DFT results

r²SCAN-D4/SMD//B3LYP-D4 predicts that the solution-phase reaction Br2 + SiH2(SiH3)2 → HBr + SiHBr(SiH3)2 (solvent: water) (1 mol dm⁻³ in pure water, undissociated forms, no explicit solvent) (remark: checked against only a few measurements) has a ΔG_rxn at 25 °C of -189.0 kJ/mol.

LC-ωPBE-D3(BJ)/SMD//B3LYP-D4 gives the aqueous reaction NH3 + Si(OH)(SiH3)3 → Si(OH)(NH2)(SiH3)2 + SiH4 (undissociated molecules at 1 mol/L in pure water, no explicit solvent) (remark: checked against only a few measurements) a ΔG_rxn at 25 °C of -49.7 kJ/mol.

r²SCAN-D4/SMD//B3LYP-D4 predicts that the aqueous reaction HF + Si(GeH3)(SiH3)2(SiH2OH) → SiH2F(OH) + SiH(GeH3)(SiH3)2 (undissociated molecules at 1 mol/L in pure water, no explicit solvent) (remark: checked against only a few measurements; the continuum hydrates HF too weakly) has a ΔG_rxn at 25 °C of -131.1 kJ/mol.

ωB97M-V/SMD//B3LYP-D4 gives the solution-phase reaction Si(NH2)3(NHSiH3) + H2O2 → SiH3(NH2) + Si(NH2)3(OOH) (solvent: water) (1 mol dm⁻³ in pure water, undissociated forms, no explicit solvent) (remark: checked against only a few measurements) a ΔG_rxn at 25 °C of -26.0 kJ/mol and a ΔrE (electronic) of -17.1 kJ/mol.

r²SCAN-D4/SMD//B3LYP-D4 gives the solution-phase reaction H2O2 + Ge(OH)2(SiH3)2 → Ge(OH)2(OOH)(SiH3) + SiH4 (solvent: water) (1 mol dm⁻³ in pure water, undissociated forms, no explicit solvent) (remark: checked against only a few measurements) a ΔG_rxn at 25 °C of -30.9 kJ/mol.

ωB97M-V/C-PCM//B3LYP-D4 predicts that the solution-phase reaction H2O + SiH4 → SiH3(OH) + H2 (solvent: water) (1 mol dm⁻³ in pure water, undissociated forms, no explicit solvent) (remark: checked against only a few measurements) has a ΔG_rxn at 25 °C of -62.5 kJ/mol.

r²SCAN-D4/SMD//B3LYP-D4 gives the solution-phase reaction NH2OH + GeH2(SiH3)2 → GeH2(ONH2)(SiH3) + SiH4 (solvent: water) (1 mol dm⁻³ in pure water, undissociated forms, no explicit solvent) (remark: checked against only a few measurements) a ΔG_rxn at 25 °C of 7.8 kJ/mol.

ωB97M-V/SMD//B3LYP-D4 gives the aqueous-phase process SiF(NH2)2(NHSiH3) + H3PO4 → SiH3(NH2) + SiF(NH2)2(OP(O)(OH)2) (1 mol dm⁻³ in pure water, undissociated forms, no explicit solvent) (remark: checked against only a few measurements) a ΔG_rxn at 25 °C of -40.1 kJ/mol and a ΔrE (electronic) of -51.4 kJ/mol.

DLPNO-CCSD(T)/CBS//B3LYP-D4 plus ωB97M-V/SMD solvation predicts that the formation of S(O)2(OH)(OIn(OH)2(H2O)) and AsH3 from H2SO4 and In(OH)2(AsH2)(H2O) in water (1 mol dm⁻³ in pure water, undissociated forms, no explicit solvent) (remark: checked against only a few measurements) has a ΔG_rxn at 25 °C of -43.4 kJ/mol.

ωB97M-V/C-PCM//B3LYP-D4 gives the conversion of Al(OH)2(OAlF(OH)(H2O))(H2O) into AlFCl(OH)(H2O) and Al(OH)3(H2O) by reaction with HCl in water (1 mol dm⁻³ in pure water, undissociated forms, no explicit solvent) (remark: checked against only a few measurements) a ΔG_rxn at 25 °C of 15.3 kJ/mol.

PBE0-D3(BJ)/SMD//B3LYP-D4 predicts that the solution-phase reaction CH3C(O)OOH + SiH2(OH)(GeH3) → CH3COOH + SiH2(OH)(OGeH3) (solvent: water) (1 mol dm⁻³ in pure water, undissociated forms, no explicit solvent) (remark: checked against only a few measurements) has a ΔG_rxn at 25 °C of -440.8 kJ/mol.

PBE0-D3(BJ)/SMD//B3LYP-D4 predicts that the formation of P(O)(OH)2(OGaCl2(H2O)) and SbH3 from H3PO4 and GaCl2(SbH2)(H2O) in water (1 mol dm⁻³ in pure water, undissociated forms, no explicit solvent) (remark: checked against only a few measurements) has a ΔG_rxn at 25 °C of -11.8 kJ/mol.

LC-ωPBE-D3(BJ)/SMD//B3LYP-D4 predicts that NH2OH + Zr(OH)3(OZr(OH)3) → Zr(OH)3(ONH2) + Zr(OH)4 (in water) (1 mol dm⁻³ in pure water, undissociated forms, no explicit solvent) (remark: checked against only a few measurements) has a ΔG_rxn at 25 °C of -14.9 kJ/mol.

PBE0-D3(BJ)/SMD//B3LYP-D4 predicts that the solution-phase reaction HF + SiHBr(SiH3)2 → HBr + SiHF(SiH3)2 (solvent: water) (1 mol dm⁻³ in pure water, undissociated forms, no explicit solvent) (remark: checked against only a few measurements; the continuum hydrates HF too weakly) has a ΔG_rxn at 25 °C of -2.8 kJ/mol.

r²SCAN-D4/SMD//B3LYP-D4 gives the solution-phase reaction H2O + Ge(OH)3(NHGeH3) → GeH3(NH2) + Ge(OH)4 (solvent: water) (1 mol dm⁻³ in pure water, undissociated forms, no explicit solvent) (remark: checked against only a few measurements) a ΔG_rxn at 25 °C of -19.2 kJ/mol.

ωB97M-V/C-PCM//B3LYP-D4 predicts that the solution-phase reaction Si(NH2)4 + H2O → NH3 + Si(OH)(NH2)3 (solvent: water) (1 mol dm⁻³ in pure water, undissociated forms, no explicit solvent) (remark: checked against only a few measurements) has a ΔG_rxn at 25 °C of -54.9 kJ/mol.

ωB97M-V/SMD//B3LYP-D4 gives the aqueous reaction H15FSi10 (SMILES F[SiH]1[SiH]2[SiH2][SiH]3[SiH2][SiH]([SiH2]2)[SiH2][SiH]1[SiH2]3) + H2O2 → H15FOSi10 (SMILES F[SiH]1O[SiH]2[SiH2][SiH]3[SiH2][SiH]([SiH2]2)[SiH2][SiH]1[SiH2]3) + H2O (undissociated molecules at 1 mol/L in pure water, no explicit solvent) (remark: checked against only a few measurements) a ΔG_rxn at 25 °C of -500.2 kJ/mol and a ΔrE (electronic) of -515.2 kJ/mol.

r²SCAN-D4/SMD//B3LYP-D4 gives the aqueous reaction H2O2 + SiHF(OH)2 → H2O + SiF(OH)3 (undissociated molecules at 1 mol/L in pure water, no explicit solvent) (remark: checked against only a few measurements) a ΔG_rxn at 25 °C of -443.5 kJ/mol.

ωB97M-V/C-PCM//B3LYP-D4 predicts that the solution-phase reaction SiF2(SiH3)2 + NH3 → SiF2(NH2)(SiH3) + SiH4 (solvent: water) (1 mol dm⁻³ in pure water, undissociated forms, no explicit solvent) (remark: checked against only a few measurements) has a ΔG_rxn at 25 °C of -92.3 kJ/mol.

ωB97M-V/SMD//B3LYP-D4 gives the aqueous reaction C6H15FSi4 (SMILES F[Si]12C[SiH]3C[SiH](C[SiH](C3)C1)C2) + H2O → C6H17FOSi4 (SMILES C[SiH]1C[SiH]2C[SiH](C1)C[Si](O)(F)C2) (undissociated molecules at 1 mol/L in pure water, no explicit solvent) (remark: checked against only a few measurements) a ΔG_rxn at 25 °C of -57.8 kJ/mol and a ΔrE (electronic) of -84.1 kJ/mol.

ωB97M-V/C-PCM//B3LYP-D4 gives the solution-phase reaction HF + SiH2F(SiH3) → SiH2F2 + SiH4 (solvent: water) (1 mol dm⁻³ in pure water, undissociated forms, no explicit solvent) (remark: checked against only a few measurements) a ΔG_rxn at 25 °C of -149.1 kJ/mol.

LC-ωPBE-D3(BJ)/SMD//B3LYP-D4 gives the aqueous reaction CH3C(O)OOH + Si2H6 → CH3COOH + SiH3(OSiH3) (undissociated molecules at 1 mol/L in pure water, no explicit solvent) (remark: checked against only a few measurements) a ΔG_rxn at 25 °C of -495.3 kJ/mol.

r²SCAN-D4/SMD//B3LYP-D4 gives the solution-phase reaction HF + GeHF2(SiH3) → GeHF3 + SiH4 (solvent: water) (1 mol dm⁻³ in pure water, undissociated forms, no explicit solvent) (remark: checked against only a few measurements; the continuum hydrates HF too weakly) a ΔG_rxn at 25 °C of -47.9 kJ/mol.

DLPNO-CCSD(T)/CBS//B3LYP-D4 plus ωB97M-V/SMD solvation predicts that the solution-phase reaction H2O + GeHF2(SiH3) → GeHF2(OH) + SiH4 (solvent: water) (1 mol dm⁻³ in pure water, undissociated forms, no explicit solvent) (remark: checked against only a few measurements) has a ΔG_rxn at 25 °C of -30.5 kJ/mol.